[r2SCAN+rVV10] Si(100)-(2×1) with the dangling bond of each dimer atom saturated by H, band of the skeletal bend at Si bonded to C, two O and Si (the 2nd highest in wavenumber of 3 such; one mode per cell) at the reacting site after the step Si-H* + SiPh(OMe)3 → Si-SiPh(OMe)2* + MeOH, 1.2 nm² supercell (remark: the product may have lower forms): wave number (harmonic) = 437 cm-1, vibrational wavenumber in the harmonic approximation with hydrogen exchanged for deuterium = 428 cm-1
[DFT-r2SCAN] amorphous InGaZnO4, Zn atom (neighbours O at 1.96, 1.99, 2.12 and 2.43 Å; H at 1.62 Å; nearest metal Ga at 2.78 Å; 1.62 Å from the defect) at an O vacancy with one H 2.1 Å away (charge -1; as H on metal; the missing O was bonded to 1 Ga and 2 Zn; the metals nearest to the vacant site are Zn at 1.4 Å, Ga at 1.6 Å, Zn at 2.8 Å, Zn at 3.4 Å and Zn at 3.6 Å) (remark: not checked against measurements; a learned potential made the glass; metals trap two of the electrons, and in HSE06 such forms are almost never as stable as charge +1; without the cell's charged background, about 0.2 eV higher per unit of positive charge; with the core hole its sign may differ): initial-state Zn 1s core-level shift (CLS) from the mean Zn binding energy in the defect-free film = -0.11 eV, initial-state Zn 1s core-level binding energy shift relative to the same atom in the defect-free structure = 0.00 eV